Cs3I2F (space group Cmcm, orthorhombic); r2SCAN+rVV10; average Bader volume per Cs atom 40.0 Å3; average Bader volume per I atom 58.2 Å3; average Bader volume per F atom 19.7 Å3
YIr2Ga2 (space group P4/nmm, tetragonal); DFT (r2SCAN); number of 4p electrons per gallium atom in filled states 2.2; centre of gravity of the occupied Ga 4p states with respect to the Fermi energy -3.65 eV
TaNbPd4 (space group Pmmm, orthorhombic); DFT (r2SCAN); imaginary part of the interband dielectric function at 3 eV 20; imaginary part of the interband dielectric function at 5 eV 11
Hf2Si (space group Pnma, orthorhombic); DFT (r2SCAN); (ρλ)_max (worst transport axis) 17.6 ×10⁻¹⁶ Ω m²
CaBiInBr6 (space group P-31c, trigonal); r2SCAN+rVV10 shifted to the HSE06 gap; photon energy hν at the 1 per micron onset of direct absorption 3.12 eV; computed absorption onset energy minus bandgap 0.08 eV; photon energy hν at the 10 per micron onset of direct absorption 3.28 eV; α at 589 nm (direct transitions only) 0.00 per μm; ideal PCE at 0.5 μm absorber thickness (direct transitions only) 3.2 %
La8NiIr3Au4 (space group R-3m, rhombohedral); DFT (r2SCAN); real dielectric function ε_1(633 nm) -12; ε″(633 nm) 17
PbTe (space group Pm-3m, cubic); r2SCAN+rVV10; color coordinate L* 83; colour parameter a* -2; color parameter b* 1; chroma (C*_ab) 2
Li2Sm2Ge3 (space group Cmcm, orthorhombic); DFT (r2SCAN); Li-site V_zz -0.06 ×10²¹ V/m²; lithium electric field gradient (EFG) asymmetry parameter 0.51; abs(C_Q) for Li 0.058 MHz; max. NQR freq. (Li) 0.030 MHz
CaAg2InS4 (space group I-42m, tetragonal); DFT (r2SCAN); bulk modulus K 57 GPa
LaFe2GeN (space group Cmcm, orthorhombic); DFT (r2SCAN); Fermi-level DOS projected onto La 5d orbitals (per eV per La atom) 0.037; Fermi-level DOS projected onto La 4f orbitals (per eV per La atom) 0.009; Fermi-level DOS projected onto Fe 3d orbitals (per eV per Fe atom) 0.11; Fermi-level DOS projected onto Ge 4s orbitals (per eV per Ge atom) 0.003; Fermi-level DOS projected onto Ge 4p orbitals (per eV per Ge atom) 0.020; Fermi-level DOS projected onto N 2p orbitals (per eV per N atom) 0.018
La2SnSe5 (space group Pbam, orthorhombic); r2SCAN+rVV10; number of 5d electrons per lanthanum atom in filled states 1.8; number of 4f electrons per lanthanum atom in filled states 0.2; centre of gravity of the occupied La 4f states with respect to the Fermi energy -1.94 eV; number of 5s electrons per tin atom in filled states 1.3; centre of gravity of the occupied Sn 5s states with respect to the Fermi energy -7.86 eV; number of 5p electrons per tin atom in filled states 2.0
Sr3Co2RhO9 (space group C2); r2SCAN+U; shear modulus 51.8 GPa; elastic modulus (E) 139 GPa; lateral contraction ratio ν 0.34; crystal density 5.81 g/cm3; bulk modulus (K) 142 GPa; universal elastic anisotropy (A_U) 1.8
Mg7Si2O8(OH)6 phase A; DFT (r2SCAN); ⟨q_Bader⟩(Mg) 1.76 e; ⟨q_Bader⟩(H) 0.58 e; ⟨q_Bader⟩(Si) 3.30 e; ⟨q_Bader⟩(O) -1.60 e
Hf2ZrRu (space group P4/mmm, tetragonal); DFT (r2SCAN); DOS at E_F 0.83 per eV per atom
ZnTaNbO6 (space group P-31c, trigonal); DFT (r2SCAN); number of 3d electrons per zinc atom in filled states 10; centre of gravity of the occupied Zn 3d states with respect to the top of the valence band -4.05 eV; number of 5d electrons per tantalum atom in filled states 2.3; centre of gravity of the occupied Ta 5d states with respect to the top of the valence band -3.60 eV; number of 4d electrons per niobium atom in filled states 2.5; centre of gravity of the occupied Nb 4d states with respect to the top of the valence band -3.64 eV
Na2MnCrTe4 (space group P2/m, monoclinic); r2SCAN+rVV10; computed energy band gap 0.0 eV